Relaxed structures from a DFT study of interstitial Na at the coherent twin boundary on (111) in GaP (F-43m); a rotation twin

They can include metastable forms, forms that only their symmetry keeps from distorting, and reference structures, such as a clean host or a free molecule. Many lattices were held, and may come from another functional. Learned potentials proposed many of the starting structures, and made any amorphous part.

A periodic cell with the fault and a point defect at one site (144 Ga, 1 Na and 144 P atoms, charge +1), relaxed in r2SCAN:
289
Lattice="11.5961 -6.695 0 0 13.3901 0 0 0 37.8991" pbc="T T T"
P 11.595 -6.693 2.346
P 5.797 -3.346 2.345
P 9.662 -3.346 2.345
P 3.864 0.002 2.345
P 7.729 0.002 2.345
P 11.595 0.003 2.345
P 1.931 3.349 2.345
P 5.796 3.349 2.345
P 9.662 3.35 2.345
P 3.864 6.697 2.345
P 7.73 6.697 2.345
P 1.931 10.045 2.345
Ga 7.73 -4.462 3.128
Ga 1.932 -1.114 3.128
Ga 5.797 -1.114 3.127
Ga 9.662 -1.114 3.127
Ga -0.001 2.234 3.128
Ga 3.864 2.233 3.128
Ga 7.73 2.234 3.127
Ga 1.931 5.581 3.127
Ga 5.797 5.581 3.127
Ga 9.662 5.581 3.128
Ga -0.001 8.929 3.128
Ga 3.864 8.929 3.127
P 7.73 -4.462 5.497
P 1.932 -1.114 5.498
P 5.797 -1.115 5.496
P 9.663 -1.113 5.496
P -0.001 2.234 5.498
P 3.864 2.233 5.497
P 7.729 2.234 5.496
P 1.931 5.582 5.496
P 5.797 5.58 5.496
P 9.662 5.581 5.498
P -0.001 8.929 5.497
P 3.865 8.929 5.496
Ga 9.663 -5.577 6.279
Ga 3.865 -2.23 6.279
Ga 7.731 -2.229 6.276
Ga 1.932 1.118 6.279
Ga 5.797 1.117 6.276
Ga 9.661 1.119 6.276
Ga -0.001 4.466 6.279
Ga 3.863 4.466 6.276
Ga 7.73 4.465 6.279
Ga 1.933 7.814 6.276
Ga 5.797 7.812 6.276
Ga -0.001 11.16 6.279
P 9.663 -5.577 8.65
P 3.867 -2.231 8.65
P 7.732 -2.228 8.646
P 1.932 1.118 8.65
P 5.798 1.115 8.646
P 9.661 1.119 8.646
P 0 4.467 8.65
P 3.863 4.467 8.646
P 7.728 4.464 8.649
P 1.934 7.814 8.646
P 5.797 7.81 8.646
P 0 11.16 8.65
Ga 5.803 -3.349 9.428
Ga 9.663 -3.345 9.433
Ga 0 0.002 9.435
Ga 3.866 0.002 9.433
Ga 7.731 0.002 9.436
Ga 1.933 3.35 9.433
Ga 5.793 3.346 9.428
Ga 9.663 3.349 9.433
Ga 0 6.703 9.428
Ga 3.865 6.697 9.436
Ga 7.73 6.697 9.433
Ga 1.933 10.044 9.433
P 5.812 -3.354 11.811
P 9.663 -3.344 11.819
P 0.001 0.001 11.822
P 3.868 0.001 11.819
P 7.731 0.001 11.821
P 5.785 3.341 11.811
P 9.663 3.347 11.819
P 1.934 3.351 11.819
P 0.001 6.712 11.811
P 3.866 6.696 11.821
P 7.729 6.696 11.819
P 1.935 10.042 11.819
Ga 9.662 -5.577 12.598
Ga 3.879 -2.238 12.57
Ga 7.734 -2.228 12.609
Ga 1.935 1.118 12.598
Ga 5.8 1.113 12.609
Ga 9.66 1.118 12.609
Ga 0 4.48 12.569
Ga 3.863 4.467 12.609
Ga 7.718 4.457 12.569
Ga 1.937 7.813 12.609
Ga 5.797 7.808 12.609
Ga 0.001 11.158 12.598
P 3.963 -2.287 14.942
P 7.636 4.408 14.942
P 0.002 4.575 14.942
P 9.651 -5.571 14.972
P 7.746 -2.233 14.98
P 1.947 1.124 14.973
P 5.792 1.106 14.98
P 9.661 1.129 14.98
P 3.854 4.462 14.98
P 1.94 7.824 14.98
P 5.808 7.801 14.98
P 0.001 11.143 14.972
Ga 2.09 -1.206 15.715
Ga 0.001 2.413 15.715
Ga 9.508 5.489 15.715
Ga 7.723 -4.458 15.785
Ga 5.835 -1.111 15.789
Ga 9.643 -1.088 15.788
Ga 3.876 2.237 15.785
Ga 7.719 2.199 15.788
Ga 1.956 5.607 15.788
Ga 5.765 5.584 15.789
Ga 0.002 8.917 15.785
Ga 3.88 8.894 15.788
Na 0.001 0 16.573
P 7.732 -4.463 18.149
P 3.868 2.232 18.149
P 0.002 8.925 18.149
P 1.952 -1.126 18.16
P 5.805 -1.119 18.151
P 9.665 -1.112 18.151
P 7.729 2.229 18.151
P 0.002 2.251 18.16
P 1.935 5.583 18.151
P 5.796 5.576 18.151
P 9.649 5.569 18.16
P 3.871 8.923 18.151
Ga 5.8 -3.349 18.948
Ga 5.799 3.347 18.948
Ga 0.002 6.695 18.948
Ga 9.652 -3.338 18.951
Ga 3.882 0.005 18.951
Ga 7.733 -0.001 18.951
Ga 9.663 3.331 18.951
Ga 1.947 3.357 18.951
Ga 3.867 6.694 18.951
Ga 7.718 6.701 18.951
Ga 1.937 10.026 18.951
Ga 0.002 -0.001 19.134
P 5.8 -3.349 21.309
P 9.664 -3.345 21.312
P 3.872 -0.003 21.312
P 7.733 -0.002 21.311
P 1.936 3.35 21.312
P 5.8 3.346 21.309
P 9.662 3.343 21.312
P 0.002 6.693 21.309
P 3.867 6.693 21.311
P 7.728 6.693 21.312
P 1.938 10.037 21.312
P 0.002 -0.002 21.429
Ga 9.634 -5.563 22.132
Ga 3.869 -2.235 22.107
Ga 7.729 -2.231 22.107
Ga 1.966 1.132 22.132
Ga 5.803 1.116 22.107
Ga 9.665 1.11 22.107
Ga 0.002 4.464 22.107
Ga 3.87 4.464 22.107
Ga 7.73 4.46 22.107
Ga 1.934 7.805 22.107
Ga 5.796 7.811 22.107
Ga 0.002 11.12 22.132
P 7.73 -2.233 24.467
P 1.94 1.117 24.484
P 5.799 1.115 24.467
P 9.664 1.113 24.467
P 0 4.462 24.466
P 3.867 4.462 24.467
P 7.73 4.461 24.466
P 1.933 7.808 24.467
P 5.798 7.81 24.467
P 9.657 7.813 24.484
P 0.001 11.149 24.484
P 3.867 11.156 24.466
Ga 5.798 -1.116 25.259
Ga 9.662 -1.118 25.258
Ga 0 2.234 25.263
Ga 3.873 2.234 25.268
Ga 7.732 2.229 25.259
Ga 1.934 5.577 25.259
Ga 5.798 5.579 25.259
Ga 9.66 5.575 25.263
Ga 0 8.916 25.268
Ga 3.865 8.924 25.259
Ga 7.724 8.929 25.268
Ga 1.937 12.27 25.263
P 5.797 -1.117 27.618
P 9.662 -1.118 27.618
P -0.001 2.231 27.621
P 3.867 2.231 27.624
P 7.73 2.23 27.618
P 1.932 5.577 27.618
P 5.797 5.578 27.618
P 9.662 5.577 27.621
P -0.001 8.922 27.624
P 3.864 8.925 27.618
P 7.727 8.926 27.624
P 1.933 12.272 27.621
Ga 9.661 -3.348 28.415
Ga 3.866 -0.002 28.415
Ga 7.73 -0.002 28.413
Ga 1.932 3.346 28.415
Ga 5.799 3.347 28.417
Ga 9.662 3.344 28.415
Ga -0.001 6.69 28.417
Ga 3.864 6.693 28.413
Ga 7.728 6.693 28.416
Ga 1.932 10.039 28.415
Ga 5.795 10.042 28.417
Ga -0.001 13.388 28.414
P 9.662 -3.348 30.788
P 3.864 -0.001 30.789
P 7.729 -0.001 30.787
P 11.595 -0.002 30.789
P 1.931 3.347 30.788
P 5.798 3.347 30.789
P 9.662 3.346 30.788
P 3.864 6.694 30.787
P 7.729 6.694 30.789
P 11.595 6.694 30.788
P 1.931 10.041 30.789
P 5.796 10.042 30.789
Ga 11.595 -4.464 31.578
Ga 5.797 -1.116 31.578
Ga 9.661 -1.117 31.579
Ga 3.864 2.231 31.578
Ga 7.73 2.23 31.578
Ga 11.595 2.23 31.578
Ga 1.932 5.578 31.578
Ga 5.796 5.579 31.579
Ga 9.662 5.578 31.578
Ga 3.864 8.925 31.579
Ga 7.729 8.926 31.578
Ga 1.931 12.273 31.578
P 7.729 -4.463 33.94
P 11.595 -4.463 33.94
P 1.931 -1.116 33.94
P 5.797 -1.116 33.941
P 9.662 -1.116 33.941
P 3.864 2.232 33.94
P 7.729 2.231 33.941
P 11.595 2.232 33.94
P 1.931 5.579 33.941
P 5.796 5.579 33.941
P 9.662 5.579 33.94
P 3.864 8.927 33.941
Ga 9.662 -5.579 34.726
Ga 3.864 -2.231 34.726
Ga 7.73 -2.231 34.727
Ga 11.595 -2.232 34.726
Ga 1.931 1.116 34.726
Ga 5.797 1.116 34.726
Ga 9.662 1.116 34.726
Ga 3.864 4.464 34.726
Ga 7.729 4.464 34.726
Ga 11.595 4.463 34.726
Ga 1.931 7.811 34.727
Ga 5.797 7.811 34.727
P 9.662 -5.578 37.092
P 3.864 -2.231 37.092
P 7.729 -2.231 37.092
P 11.595 -2.23 37.092
P 1.931 1.117 37.092
P 5.796 1.117 37.092
P 9.662 1.117 37.092
P 3.864 4.465 37.092
P 7.729 4.464 37.092
P 11.595 4.465 37.092
P 1.931 7.812 37.092
P 5.797 7.812 37.092
Ga 11.595 -6.694 37.877
Ga 5.797 -3.346 37.877
Ga 9.662 -3.346 37.876
Ga 3.864 0.001 37.876
Ga 7.729 0.001 37.876
Ga 11.595 0.002 37.877
Ga 1.931 3.349 37.876
Ga 5.796 3.349 37.877
Ga 9.662 3.349 37.876
Ga 3.864 6.696 37.876
Ga 7.73 6.696 37.876
Ga 1.931 10.044 37.876

A periodic cell with the fault and a point defect at one site (144 Ga, 1 Na and 144 P atoms, charge +1), relaxed in r2SCAN:
289
Lattice="11.5961 -6.695 0 0 13.3901 0 0 0 37.8991" pbc="T T T"
P 5.798 -3.347 2.339
P 9.665 -3.348 2.339
P 0.001 0 2.341
P 3.866 -0.001 2.342
P 7.732 -0.001 2.341
P 1.934 3.346 2.342
P 5.798 3.346 2.342
P 9.663 3.347 2.339
P 0.002 6.693 2.338
P 3.866 6.694 2.341
P 7.731 6.693 2.339
P 1.935 10.043 2.339
Ga 7.732 -4.465 3.115
Ga 1.933 -1.116 3.123
Ga 5.799 -1.116 3.123
Ga 9.665 -1.117 3.121
Ga 0.001 2.231 3.123
Ga 3.866 2.23 3.126
Ga 7.732 2.23 3.123
Ga 1.934 5.578 3.123
Ga 5.799 5.578 3.123
Ga 9.664 5.578 3.121
Ga 0.001 8.926 3.115
Ga 3.866 8.926 3.121
P 7.73 -4.464 5.484
P 1.932 -1.117 5.495
P 5.797 -1.117 5.496
P 9.664 -1.117 5.492
P -0.001 2.231 5.496
P 3.865 2.23 5.499
P 7.73 2.23 5.495
P 1.932 5.578 5.495
P 5.798 5.577 5.495
P 9.662 5.578 5.492
P 0 8.926 5.484
P 3.865 8.926 5.492
Ga 7.732 -2.236 6.268
Ga 11.595 -2.232 6.275
Ga 1.931 1.114 6.278
Ga 5.799 1.114 6.277
Ga 9.667 1.116 6.267
Ga 3.865 4.463 6.277
Ga 7.732 4.463 6.274
Ga 11.594 4.459 6.268
Ga 1.93 7.812 6.268
Ga 5.8 7.811 6.267
Ga 9.659 7.811 6.268
Ga 3.864 11.157 6.275
P 7.731 -2.241 8.639
P 11.592 -2.231 8.647
P 9.671 1.118 8.638
P 7.732 4.464 8.647
P 11.592 4.454 8.639
P 1.925 7.816 8.639
P 5.803 7.817 8.638
P 9.653 7.813 8.639
P 3.863 11.154 8.648
P 1.93 1.114 8.654
P 5.799 1.114 8.653
P 3.864 4.465 8.653
Ga 9.663 -3.351 9.437
Ga 5.798 -3.346 9.438
Ga 3.864 -0.007 9.431
Ga 7.744 -0.008 9.4
Ga 9.661 3.344 9.437
Ga 1.926 3.351 9.431
Ga 5.802 3.35 9.43
Ga 0.001 6.694 9.437
Ga 3.865 6.71 9.4
Ga 7.726 6.694 9.437
Ga 11.581 6.687 9.4
Ga 1.929 10.044 9.438
P 9.669 -3.359 11.823
P 5.801 -3.334 11.823
P 7.827 -0.057 11.787
P 3.863 -0.015 11.819
P 9.653 3.336 11.823
P 1.917 3.355 11.819
P 5.809 3.355 11.819
P 11.496 6.638 11.787
P 0.012 6.693 11.823
P 7.714 6.693 11.823
P 3.863 6.808 11.787
P 1.925 10.055 11.823
Ga 7.742 -2.265 12.635
Ga 11.584 -2.227 12.631
Ga 1.772 1.024 12.564
Ga 5.955 1.024 12.562
Ga 9.697 1.12 12.634
Ga 11.58 4.43 12.635
Ga 7.738 4.469 12.631
Ga 3.863 4.646 12.562
Ga 1.908 7.839 12.635
Ga 5.817 7.84 12.635
Ga 9.625 7.815 12.635
Ga 3.862 11.147 12.631
Na 3.864 2.232 13.415
P 7.731 -2.234 14.995
P 11.591 -2.23 14.993
P 1.913 1.107 15.006
P 5.813 1.106 15.005
P 9.665 1.114 14.995
P 3.862 4.484 15.005
P 7.729 4.465 14.993
P 11.589 4.461 14.996
P 1.929 7.816 14.996
P 5.795 7.816 14.995
P 9.656 7.809 14.996
P 3.862 11.157 14.994
Ga 11.578 -4.456 15.796
Ga 5.796 -1.132 15.796
Ga 9.659 -1.116 15.793
Ga 7.743 2.239 15.796
Ga 11.593 2.233 15.796
Ga 1.916 5.589 15.795
Ga 5.808 5.59 15.796
Ga 9.66 5.579 15.793
Ga 3.862 8.927 15.793
Ga 7.728 8.927 15.796
Ga 1.928 12.259 15.796
Ga 3.862 2.232 15.978
P 7.728 -4.463 18.156
P 11.589 -4.463 18.157
P 5.798 -1.119 18.157
P 9.659 -1.115 18.154
P 7.732 2.231 18.157
P 11.592 2.232 18.156
P 1.928 5.585 18.156
P 5.796 5.585 18.156
P 9.66 5.58 18.154
P 3.862 8.927 18.154
P 1.927 12.271 18.157
P 3.862 2.232 18.273
Ga 9.656 -3.345 18.952
Ga 3.862 -0.035 18.976
Ga 7.729 -0.001 18.952
Ga 11.588 0.003 18.952
Ga 1.898 3.367 18.976
Ga 5.826 3.367 18.976
Ga 9.664 3.35 18.952
Ga 3.862 6.698 18.952
Ga 7.731 6.698 18.952
Ga 11.591 6.694 18.952
Ga 1.929 10.038 18.952
Ga 5.795 10.038 18.952
P 11.594 -6.694 21.311
P 5.796 -3.347 21.311
P 9.662 -3.345 21.312
P 3.864 -0.006 21.329
P 7.73 0.001 21.311
P 11.594 0.002 21.311
P 9.663 3.35 21.312
P 1.925 3.353 21.329
P 5.803 3.353 21.328
P 3.864 6.698 21.311
P 7.731 6.697 21.312
P 1.931 10.043 21.311
Ga 9.662 -5.577 22.104
Ga 7.729 -2.231 22.103
Ga 11.588 -2.226 22.113
Ga 1.928 1.116 22.108
Ga 5.8 1.115 22.107
Ga 9.662 1.118 22.103
Ga 3.864 4.469 22.108
Ga 7.737 4.469 22.112
Ga 1.931 7.812 22.103
Ga 5.798 7.812 22.103
Ga -0.001 11.159 22.103
Ga 3.864 11.151 22.113
P 9.665 -5.577 24.464
P 3.866 -2.233 24.47
P 7.731 -2.23 24.464
P 11.595 -2.228 24.47
P 1.933 1.117 24.467
P 5.799 1.117 24.467
P 9.664 1.118 24.464
P 3.866 4.466 24.467
P 7.734 4.466 24.47
P 1.933 7.812 24.464
P 5.799 7.812 24.464
P 0.001 11.16 24.464
Ga 7.732 -4.462 25.253
Ga 1.933 -1.116 25.256
Ga 5.799 -1.115 25.255
Ga 9.662 -1.113 25.256
Ga 0 2.234 25.255
Ga 3.866 2.233 25.254
Ga 7.732 2.233 25.255
Ga 1.933 5.582 25.255
Ga 5.799 5.582 25.255
Ga 9.666 5.582 25.256
Ga 0.001 8.928 25.253
Ga 3.866 8.925 25.256
P 7.733 -4.462 27.614
P 1.934 -1.115 27.616
P 5.801 -1.115 27.616
P 9.665 -1.113 27.616
P 0.002 2.233 27.616
P 3.867 2.232 27.615
P 7.733 2.233 27.616
P 1.935 5.581 27.616
P 5.801 5.581 27.616
P 9.667 5.581 27.616
P 0.002 8.928 27.614
P 3.868 8.927 27.616
Ga 5.8 -3.347 28.409
Ga 9.665 -3.346 28.408
Ga 0.003 0.002 28.41
Ga 3.868 0.001 28.408
Ga 7.732 0.002 28.409
Ga 1.935 3.349 28.408
Ga 5.8 3.349 28.408
Ga 9.666 3.349 28.408
Ga 0.002 6.697 28.408
Ga 3.868 6.695 28.409
Ga 7.733 6.697 28.408
Ga 1.935 10.043 28.408
P 5.801 -3.347 30.784
P 9.666 -3.347 30.783
P 0.003 0 30.785
P 3.868 0 30.783
P 7.733 0.001 30.784
P 1.936 3.348 30.783
P 5.8 3.348 30.784
P 9.666 3.348 30.783
P 0.003 6.696 30.784
P 3.868 6.695 30.784
P 7.734 6.696 30.783
P 1.936 10.043 30.784
Ga 7.734 -4.463 31.572
Ga 1.936 -1.116 31.572
Ga 5.801 -1.115 31.572
Ga 9.666 -1.115 31.571
Ga 0.003 2.232 31.572
Ga 3.868 2.232 31.571
Ga 7.733 2.233 31.572
Ga 1.936 5.579 31.571
Ga 5.801 5.58 31.571
Ga 9.666 5.58 31.572
Ga 0.003 8.928 31.572
Ga 3.868 8.927 31.572
P 7.733 -4.464 33.936
P 1.935 -1.117 33.936
P 5.801 -1.117 33.936
P 9.667 -1.116 33.936
P 0.003 2.231 33.936
P 3.868 2.231 33.936
P 7.733 2.231 33.936
P 1.936 5.579 33.935
P 5.8 5.578 33.936
P 9.666 5.579 33.936
P 0.003 8.926 33.936
P 3.868 8.926 33.936
Ga 9.666 -5.58 34.72
Ga 3.868 -2.232 34.719
Ga 7.734 -2.232 34.72
Ga 1.936 1.115 34.72
Ga 5.801 1.115 34.72
Ga 9.666 1.115 34.72
Ga 0.003 4.462 34.719
Ga 3.868 4.462 34.72
Ga 7.733 4.463 34.72
Ga 1.936 7.81 34.72
Ga 5.801 7.81 34.72
Ga 0.002 11.157 34.72
P 9.665 -5.58 37.087
P 3.868 -2.232 37.087
P 7.733 -2.232 37.087
P 1.936 1.115 37.088
P 5.8 1.115 37.088
P 9.666 1.115 37.087
P 0.003 4.462 37.086
P 3.868 4.462 37.088
P 7.732 4.462 37.087
P 1.936 7.81 37.087
P 5.8 7.81 37.087
P 0.002 11.158 37.087
Ga 5.8 -3.348 37.869
Ga 9.667 -3.348 37.869
Ga 0.002 0 37.87
Ga 3.868 -0.001 37.871
Ga 7.733 -0.001 37.871
Ga 1.935 3.346 37.871
Ga 5.8 3.347 37.871
Ga 9.665 3.347 37.869
Ga 0.003 6.694 37.868
Ga 3.868 6.694 37.871
Ga 7.733 6.694 37.869
Ga 1.936 10.042 37.869
